DFT results

1. 1T-TaS₂–ML WSe₂ interface: r2SCAN+rVV10 with HSE06 band edges (remark: this method failed a lab check: a barrier's change between two contacts, against spectra) Schottky barrier Φn 1.518 eV, Schottky barrier Φp 0.232 eV
2. zinc silicon arsenide (space group I-42d): HSE06 hybrid DFT calculated Eg (with SOC) 1.70 eV [measured: band gap = 1.7 eV (chalcopyrite, 298 K)]